Q: What does PBE give for a 2D sheet of As2SSe2 (remark: doubtful)?
A: The EA is 4.2 eV.